Within r2SCAN, tetragonal Ba4InO (I4_1/a, No. 88) is found to have a density of states within about 0.4 eV of the Fermi level of 0.912 states/eV per atom.

orthorhombic AuCu (Pmma, No. 51) was studied in AM05, where its density of states within about 0.4 eV of the Fermi level equals 0.284 states/eV per atom.

Within PBEsol, a neutral Ag_i center in tetragonal Mg2Au9Ag (P4/mmm, No. 123) (supercell of 48 atoms) is found to have a density of states within about 0.4 eV of the Fermi level of 0.297 states/eV per atom.

Within PBEsol, a neutral Zr vacancy (4-fold site) in Zr6PtGe2 (P31m) (27-atom cell) is found to have a density of states within about 0.4 eV of the Fermi level of 0.939 states/eV per atom.

Within HSE06, Ta substituting for V (site 2 of 3) in V5S8 (C2/m) (1 in 10) is found to have a density of states within about 0.4 eV of the Fermi level of 0.032 states/eV per atom, a spin polarisation near the Fermi level of 93.54 % and a largest spin moment on one atom of 2.091 μB.

Within HSEsol, Al substituting for Ga (12-fold site) in AgGa6 (P4/mmm) (1 in 24) is found to have a density of states within about 0.4 eV of the Fermi level of 0.308 states/eV per atom.

Within HSE06, a vanadium-for-Hf substitution (site 1 of 4) in trigonal TiHf4NbC6 (P3m1, No. 156) (1/16 substitution) is found to have a density of states within about 0.4 eV of the Fermi level of 0.156 states/eV per atom.

Within HSE06, an As_Si center (12-fold site) in trigonal Ti10Si7 (P-31m, No. 162) (1/14 substitution) is found to have a density of states within about 0.4 eV of the Fermi level of 0.452 states/eV per atom.

Within r2SCAN+rVV10, an As_Se center (site 2 of 3) in trigonal ZrMoSe3Te (P3m1, No. 156) (1/12 substitution) is found to have a density of states within about 0.4 eV of the Fermi level of 0.465 states/eV per atom.

A Pt_Ag center (next to 3 Ga and 6 Sc) in trigonal ScAgGa (P31m, No. 157) (1/9 substitution) was studied in BEEF-vdW, where its density of states within about 0.4 eV of the Fermi level equals 0.554 states/eV per atom.

tetragonal Pd5InSb (P4/mmm, No. 123) was studied in r2SCAN, where its density of states within about 0.4 eV of the Fermi level equals 0.218 states/eV per atom.

A neutral V_N center in tetragonal Mn7InN2 (P4/mmm, No. 123) (supercell of 40 atoms) was studied in r2SCAN, where its density of states within about 0.4 eV of the Fermi level equals 0.532 states/eV per atom, its spin polarisation near the Fermi level equals -46.67 %, its net spin moment of the cell equals 96.12 μB and its largest spin moment on one atom equals 3.807 μB.

Within r2SCAN, orthorhombic ZrCuGa (Pnma, No. 62) is found to have a density of states within about 0.4 eV of the Fermi level of 0.643 states/eV per atom.

Within HSE06, hexagonal Ti2CoGa3 (P6_3/mmc, No. 194) is found to have a density of states within about 0.4 eV of the Fermi level of 0.290 states/eV per atom, a spin polarisation near the Fermi level of -4.10 % and a largest spin moment on one atom of 1.624 μB.

Within rVV10, a neutral V_Te center in orthorhombic TaMoSe3Te (Pmm2, No. 25) (supercell of 24 atoms) (remark: doubtful: the cells may differ in a second way, such as a distortion that only some of them made, so their differences needn't come from the stated change) is found to have a density of states within about 0.4 eV of the Fermi level of 0.537 states/eV per atom.

Within r2SCAN, Ge substituting for C (next to 3 Hf and 3 Ti) in Hf5Ti2C3N4 (R3m) (16.7% Ge) (remark: doubtful: the average over energy may be far from the value at the Fermi level itself, and can even change the other way) is found to have a density of states within about 0.4 eV of the Fermi level of 0.304 states/eV per atom.

A neutral H_i center in filled skutterudite LaPt4Ge12 (supercell of 34 atoms) was studied in HISS, where its density of states within about 0.4 eV of the Fermi level equals 0.368 states/eV per atom.

A neutral Te-on-V antisite in V2Te3 (R-3c) (30-atom cell) was studied in PBEsol, where its density of states within about 0.4 eV of the Fermi level equals 0.750 states/eV per atom, its spin polarisation near the Fermi level equals 4.46 %, its net spin moment of the cell equals 1.469 μB and its largest spin moment on one atom equals 1.722 μB.

Within HSE06, an Au_Pt center (next to 3 Ge, 5 Pt and 2 Si) in monoclinic ordered Pt3Ge1.5Si0.5 (C2/m, No. 12) (1/18 substitution) is found to have a density of states within about 0.4 eV of the Fermi level of 0.275 states/eV per atom.

Within PBEsol, Pt substituting for Pd (site 3 of 5) in WPd12Sn3 (P4/mmm) (4.17% Pt) is found to have a density of states within about 0.4 eV of the Fermi level of 0.500 states/eV per atom.

A neutral Cu vacancy (site 1 of 4) in AgCu3In (P-1) (30-atom cell) was studied in r2SCAN, where its density of states within about 0.4 eV of the Fermi level equals 0.295 states/eV per atom.

A neutral C_i center in delafossite PdCoO2 (supercell of 28 atoms) was studied in PBEsol+SOC, where its density of states within about 0.4 eV of the Fermi level equals 0.332 states/eV per atom.

As substituting for Ir in VIr3 (Pm-3m) (1 in 24) was studied in r2SCAN, where its density of states within about 0.4 eV of the Fermi level equals 0.677 states/eV per atom.

Within r2SCAN, a Li_Zn center (next to 3 Pd) in hexagonal Ba4PdCuZn2 (P-6m2, No. 187) (1/8 substitution) is found to have a density of states within about 0.4 eV of the Fermi level of 0.837 states/eV per atom.

Within PBEsol, cubic HfGa7 (Fm-3m, No. 225) is found to have a density of states within about 0.4 eV of the Fermi level of 0.462 states/eV per atom.

Within PBEsol, Pt5AgSi (P4/mmm) is found to have a density of states within about 0.4 eV of the Fermi level of 0.726 states/eV per atom.

Within HSE06, tetragonal Ba2Pd4AuGe3 (P-4m2, No. 115) is found to have a density of states within about 0.4 eV of the Fermi level of 0.412 states/eV per atom.

Within PBEsol, a La_Sr center in rhombohedral SrMgNiGa (R3m, No. 160) (1/8 substitution) is found to have a density of states within about 0.4 eV of the Fermi level of 0.689 states/eV per atom.

Within r2SCAN+rVV10, tetragonal Ni2Al3 (I4/mmm, No. 139) is found to have a density of states within about 0.4 eV of the Fermi level of 0.256 states/eV per atom.

Within r2SCAN, cubic Ti4Nb4Mo4CoCu3 (P-43m, No. 215) is found to have a density of states within about 0.4 eV of the Fermi level of 0.780 states/eV per atom, a spin polarisation near the Fermi level of 5.57 % and a largest spin moment on one atom of 1.404 μB.

Within rMS-RPBEl, a neutral N_i center in tetragonal HfPd9Bi2 (P4/mmm, No. 123) (supercell of 24 atoms) is found to have a density of states within about 0.4 eV of the Fermi level of 0.482 states/eV per atom.

A Ta_V center (site 2 of 2) in hexagonal V4InC2Sb (P-6m2, No. 187) (1/16 substitution) was studied in HSE06, where its density of states within about 0.4 eV of the Fermi level equals 0.470 states/eV per atom.